Calculated properties

[r2SCAN meta-GGA] Li3LaPd2 intermetallic [P6/mmm], (0001) surface: surface energy = 0.8 J/m2